First-principles data

Within r²SCAN+rVV10, a vacuum-separated Hf₀.₅Zr₀.₅O₂ (211) slab containing 5 cation planes and constructed from the antipolar orthorhombic structure (space group Pbca) (indexing basis (a, b, c) = (10.0, 5.2, 5.1) Å, interleaved Hf and Zr planes, ε∥ = -3% (biaxial), both faces bare) (remark: not checked against measurements) is found to have an in-plane stress along the cell's 7.07 Å edge (of the equally strained bulk crystal, positive if tensile) of -14.46 GPa, an in-plane stress perpendicular to the cell's 7.07 Å edge (of the equally strained bulk crystal, positive if tensile) of -14.78 GPa, an in-plane shear stress magnitude along the cell's 7.07 Å edge (of the equally strained bulk crystal) of 1.35 GPa, a surface stress along the cell's 7.07 Å edge (positive if tensile) of 4.69 N/m, a surface stress perpendicular to the cell's 7.07 Å edge (positive if tensile) of 6.73 N/m and a magnitude of the shear surface stress along the cell's 7.07 Å edge of 0.22 N/m.